Crystal & Space group & Case & Functional & Remark & Result \\
\hline
Al₃Nb & I4/mmm, tetragonal & (001) facet, D022 structure, 17.1 Å slab, relaxed in the 1×1 cell, cut between atomic planes 2.14 Å apart, with Al outermost on one side and Nb and Al on the other, on the side cut with Al outermost, for the Al atom 2.13 Å below the outermost atom & DFT-r2SCAN & may depend on the slab's thickness & outward displacement from the bulk site -0.02 Å; lateral displacement from the bulk site 0.00 Å; Bader charge 0.31 e; shortest Al-Nb distance 2.71 Å \\
NO adsorbed on the clean p(2×2) Si₀.₅Ge₀.₅(100) surface with buckled dimers & - & not dissociated, surface concentration 0.82E14 cm-2 & rev-vdW-DF2//r2SCAN+rVV10 & the same calculation in r2SCAN+rVV10 missed its lab check; one random arrangement of the alloy; at best metastable, as a reacted form is lower in r2SCAN+rVV10; a bond of the surface opens & adsorption energy (negative if bound) -1.43 eV \\
the reaction NbCp(CO)4* + H* → Nb(CO)4* + CpH* on Si-terminated NbSi2(10-12) & - & - & rev-vdW-DF2 & this method puts whole depositions too far uphill; the surface itself rearranges & reaction energy (each species adsorbed separately) -0.64 eV \\
gaseous ScI2(OH) & - & name: hydroxodiiodoscandium & ωB97M-V//ωB97X-D3(BJ) & not checked against measurements & vertical ionization energy 9.45 eV; adiabatic ionization energy (the cation is rearranged) 8.92 eV; adiabatic electron affinity 1.66 eV \\